{"compound": "α-quartz SiO2", "space_group": "P3221", "system": "vacancy of O next to a vacancy of Si, net spin 1 μB at charge -1 and 0 μB at charge -2", "method": "DD-r2SCAN", "remark": "it has rearranged away from the named sites; such values missed their lab check", "vertical emission energy if radiative (electron capture at charge -1) [eV]": 3.11, "vertical photoionization energy (electron release from charge -2) [eV]": 6.02, "vertical emission energy if radiative (hole capture at charge -2) [eV]": 4.56, "vertical photoionization energy (hole release from charge -1) [eV]": 7.47}
{"compound": "first transition state in the aqueous cleavage of the Si-O bond of Si(OH)3-OAs(OH)2 (a cluster model of arsenic-doped oxide) by HF with H3O⁺", "system": "3 further explicit waters, etchant at 1 mol/L, its parts already together, associative path; at this point: Si-F forms and H transfer", "method": "ωB97M-V/SMD//B3LYP-D4", "Si-O Wiberg bond order (bond to the leaving group)": 0.77, "intrinsic atomic orbital charge on the central Si [e]": 1.91, "intrinsic atomic orbital charge on the leaving O [e]": -0.96, "Si-F Wiberg bond order (forming bond)": 0.14}
{"compound": "substitutional N at the O site in amorphous In2O3", "system": "O position with first-shell In at 2.02, 2.10, 2.16 Å in the undefected host, E_F at the CB minimum, (1/2)N2 and (1/2)O2 as energy references", "method": "HSE06", "remark": "a learned potential made the glass; not checked against measurements, and a related check on crystals missed; a single hole may be bound too weakly; one site in one model", "formation energy (charge 0) [eV]": 4.56}
{"compound": "3C-SiC (F-43m) with In on 0.926% of the Si sites (4.5×10²⁰ cm⁻³)", "system": "periodic array of neutral dopants, at the undoped r2SCAN lattice, no spin-orbit coupling", "method": "TASK on r2SCAN geometries", "remark": "not checked against measurements; its carriers are neither clearly free nor bound; the valence band edge is ill-defined", "calculated mean energy of the minority-spin impurity band in the gap (above the valence band edge) [eV]": 0.08, "calculated bottom of the minority-spin impurity band in the gap (above the valence band edge) [eV]": 0.05, "calculated top of the minority-spin impurity band in the gap (above the valence band edge) [eV]": 0.13, "filling of the minority-spin impurity band in the gap [%]": 63, "share on In of the minority-spin impurity band in the gap [%]": 8, "share on In's neighbors of the minority-spin impurity band in the gap [%]": 21}
{"compound": "gas-phase ion-pair dissociation e⁻ + NI3 → NI2⁺ + I⁻ + e⁻", "method": "B2GP-PLYP-D3(BJ)//ωB97X-D3(BJ)", "remark": "not checked against measurements; a ground state's spin is unsure", "thermochemical threshold energy at 0 K [eV]": 7.03}
{"compound": "bond cleavage in SiH2I2* yielding SiH2I* and I* on the Ni/Si-terminated (111) facet of NiSi decorated with Si adatoms at 2.6 nm⁻²", "system": "surface cell area 1.16 nm²", "method": "RPBE//rev-vdW-DF2", "remark": "not checked against measurements", "reaction energy (each species adsorbed separately) [eV]": -0.97}
{"compound": "180° domain wall parallel to (10-10) in MgTe (wurtzite, P6_3mc)", "system": "IDB* (zigzag) inversion domain wall, biaxial strain +3% normal to the polar axis", "method": "PBEsol", "remark": "not checked against measurements", "wall energy [mJ/m²]": 46.8, "barrier for the whole wall to move one step [mJ/m²]": 109.7, "change in polarization across the wall [μC/cm²]": 79.3}
{"compound": "an isolated pair of neutral Ni and Sr atoms", "system": "lowest electronic state found, spin-unrestricted", "method": "scalar-relativistic r2SCAN", "expectation value of S² (1.2 Å apart)": 0.00, "expectation value of S² (1.3 Å apart)": 0.00, "expectation value of S² (1.4 Å apart)": 0.00, "expectation value of S² (1.5 Å apart)": 0.00, "expectation value of S² (1.6 Å apart)": 0.00, "expectation value of S² (1.8 Å apart)": 0.00}
{"compound": "amorphous In-Ga oxide (In:Ga = 1:2)", "system": "O atom (bonded to 2 In and 1 Ga; 3.13 Å from the defect) at interstitial H (charge -1; as a hydroxyl; nearest metals Ga at 2.4 Å, In at 2.5 Å, In at 2.8 Å, Ga at 2.9 Å and Ga at 3.0 Å)", "method": "r2SCAN", "remark": "not checked against measurements; a learned potential made the glass; it may ionize in a larger cell; metals trap two of the electrons, and in HSE06 such forms are almost never as stable as charge +1; without the cell's charged background, about 0.2 eV higher per unit of positive charge; with the core hole its sign may differ", "initial-state O 1s binding-energy shift (relative to its element's mean in the defect-free film) [eV]": -0.32, "initial-state O 1s binding-energy shift (relative to the same atom without the defect) [eV]": -0.40}
{"compound": "reaction AlCpI* → AlI* + (Cp)* on Al/Sc-terminated Al3Sc(111)", "method": "optB88-vdW//rev-vdW-DF2", "remark": "the same calculation in rev-vdW-DF2 missed its lab check", "activation barrier from the adsorbed reactant [eV]": 0.23}
{"compound": "an adatom of Se on the S face on free-standing monolayer WSSe (Janus 2H)", "method": "rev-vdW-DF2", "most stable charge with Fermi level in mid gap [e]": 0.00}
{"compound": "pristine W(110)", "system": "tetrakis(ethylmethylamido)hafnium adsorbed on a full inhibitor layer of trimethoxy(propyl)silane (bound by Si(nPr)(OMe)3 → SiC5H13O2* + CH2O* + ½ H2; 2.0 per nm²), less one molecule per cell,, 1.48 nm² supercell", "method": "optB88-vdW//r2SCAN+rVV10", "remark": "not checked against measurements; the reference layer relaxed to a lower form", "molecular adsorption energy (negative if bound) [eV]": -1.59}
{"compound": "AlRu", "space_group": "Pm-3m, #221", "system": "anti-phase boundary on the (110) plane, R = 1/2[1-11], after in-plane sliding away from the ideal structure", "method": "LDA on r2SCAN geometries", "remark": "the same calculation in r2SCAN missed its lab check", "fault energy [mJ/m²]": 619}
{"compound": "vapor-phase conversion of BCl3 and AlH3 into BHCl2 and AlH2Cl by exchange of ligands", "method": "transition-state theory with Eckart tunneling on PBE0-D3(BJ)//ωB97X-D3(BJ)", "remark": "not checked against measurements; in ωB97M-V at 300 °C it's limited by collisions, so only an upper bound; overstated, as the saddle lies below the reactants; a second search found a slower path, over a saddle", "log10 of the rate constant in cm³ molecule⁻¹ s⁻¹ (100 °C, high-pressure limit)": -9.3, "log10 of the rate constant in cm³ molecule⁻¹ s⁻¹ (200 °C, high-pressure limit)": -9.3, "log10 of the rate constant in cm³ molecule⁻¹ s⁻¹ (300 °C, high-pressure limit)": -9.3, "log10 of the rate constant in cm³ molecule⁻¹ s⁻¹ (400 °C, high-pressure limit)": -9.2}
{"compound": "Si(111), with one Cl on each top Si atom", "system": "etch step (*Si)2SiCl2 → the surface without it + SiCl2(g) (SiCl2 leaving; once the site has reacted with 1 HCl), 1.15 nm² cell", "method": "rev-vdW-DF2//r2SCAN+rVV10", "remark": "not checked against measurements; includes the strain of a crowded layer", "reaction energy (to the adsorbed products, before desorption) [eV]": 1.30}
{"compound": "TiN(111), with a full layer of O in the places of the next N, and H on one O in three, carrying the product of O-H* + MoO2Cl2 → O-MoO2Cl* + HCl", "system": "reaction MoO2Cl* + H2 → (MoO2Cl·H2)* (with its H-H bond parted), A = 0.93 nm², P = 10 Pa", "method": "transition-state theory on optB88-vdW//r2SCAN+rVV10", "remark": "not checked against measurements; includes a surface proton's move; other bonds change too; with estimated vibrations", "log10 of the rate constant of the reaction from the adsorbed state in s⁻¹ (250 °C)": -8.0}